Simulation summary

| formula | symmetry | theory | remark | ΔEf [eV per atom] | lab value |
|---|---|---|---|---|---|
| Sb3GaS4Te2 | Cm | SevenNet-0 (machine-learned potential) | doubtful: it includes the strain energy of another functional's geometry | -0.23 | - |
| ordered Sn0.5Ge0.5O2 | P21/c | DFT (PBEsol) | - | -1.62 | - |
| CdHgZnS3 | P3m1 | r2SCAN meta-GGA | - | -0.62 | - |
| Sc3AlN4 | C2/m | DFT (PBEsol) | - | -1.83 | - |
| Na2TeO3 | P321 | MACE-MPA-0+D3(BJ) (machine-learned potential) | - | -1.66 | Na2TeO3 (P21/c): formation enthalpy -1003 kJ/mol, or -1.733 eV/atom |
| SnSi2C3 | Cmc21 | r2SCAN meta-GGA | - | 0.02 | - |
| AgBiCr2O8 | I-4 | r2SCAN meta-GGA | doubtful: it includes the strain energy of another functional's geometry | -1.54 | - |
| Al2In2GaAs2Sb3 | Pm | WC | doubtful: it includes the strain energy of another functional's geometry | -0.17 | - |
| MgZn2O3 | P31m | DFT-LDA | doubtful: it includes the strain energy of another functional's geometry | -2.10 | - |
| La4MnFe3Si4 | I-42m | DFT (PBEsol) | - | -0.59 | - |
| ordered In0.5Al0.5N | P3m1 | DFT-LDA | doubtful: it includes the strain energy of another functional's geometry | -0.87 | - |
| marcasite-type RuAs2 | Pnnm | DFT (PBEsol) | - | -0.42 | - |
| Ru2Al3 | I4/mmm | DFT-LDA | doubtful: it includes the strain energy of another functional's geometry | -0.67 | - |
| Al5InAs3P3 | P1 | SCAN | doubtful: it includes the strain energy of another functional's geometry | -0.62 | - |
| TiSiC2 | P63mc | PET-OMat-S (machine-learned potential) | - | -0.08 | - |
| Si4Ge3C | P-43m | r2SCAN meta-GGA | - | 0.21 | - |